Computed values

compound  case  method  remark  result
the gas-phase dissociation SnMe3(CH2Ph)⁺ → SnMe2(CH2Ph) + CH3⁺  -  ωB97M-V//ωB97X-D3(BJ)  not checked against measurements  dissociation energy at 0 K 5.23 eV
the reaction CH2CHC* → CHCHC* + H* on Ru(10-15)  -  rev-vdW-DF2  not checked against measurements  energy change of the surface reaction, each species adsorbed on its own -0.27 eV
4H-silicon carbide  Cr_Si, 4H polytype, charge +1, spin 1/2, on the hexagonal site of Si, about C1 symmetry, nucleus: Si with 4 C at 1.88 to 1.90 Å, 3.1 Å from the atom with the most spin, mean of 2 alike  PBEsol on HSE06 geometries  the isotropic part lacks core polarization  ²⁹Si isotropic hyperfine coupling constant -35.2 MHz; ²⁹Si dipolar hyperfine coupling T (A∥ = a_iso + 2T) -2.68 MHz
H2/Co(0001), clean surface  coverage 1.19 per nm², reacted: split into 2 × H (on Co), 1 H-H bond opened  vdW-DF2  the same calculation in r2SCAN+rVV10 missed its lab check; other products may be lower  reactive adsorption energy relative to the gas-phase molecule (negative = exothermic) -0.16 eV
diamond-cubic Si Σ17 (223)/[1-10] symmetric tilt GB  -  HSE06 hybrid DFT  not checked against measurements; a lower structure may exist; may depend on the cell's size  specific grain boundary energy 0.480 J/m2
the reaction MoO2Cl2* → MoO2Cl* + Cl* on Mo(321) precovered with 10.8 H per nm²  1.11 nm² cell  harmonic transition-state theory on rev-vdW-DF2  this method missed its lab check on clean surfaces' barriers; the layer rearranges into a higher form than its reference, and a lower one may exist; may be too fast, as any rise to the separated fragments isn't counted  log10 of the reactive sticking coefficient at 300 °C, neglecting site blocking by the layer 0.0
HCOOH adsorbed on hydroxylated monoclinic HfO2(-111), with 2.3 terminal OH, 2.3 bridging OH and 2.3 H2O per nm²  coverage 0.76 per nm², intact  r²SCAN+rVV10  at best metastable, as a reacted form is lower in r2SCAN+rVV10  min. d(O–Hf), adsorbate O to surface Hf 2.22 Å; shortest O-H···O hydrogen bond length, from the adsorbate's H to the acceptor 1.34 Å; maximum adsorption-induced O–H bond length change 0.140 Å; maximum adsorption-induced C–O bond length change -0.069 Å; maximum adsorption-induced C–H bond length change -0.002 Å
silica (SiO2)  oxygen recoil atom, alpha-quartz phase, 2 bonds to silicon, simulation cell of 180 atoms at 0 K, initial velocity roughly 3° from [000-1] and 45° from head-on to a bonded neighbour, Si atom 1.1 Å forward along that line and 1.2 Å off it, one run with recoil energy 20.6 eV  PBEsol on r²SCAN geometries  not checked against measurements  E_stored (relaxed defect configuration) 8.73 eV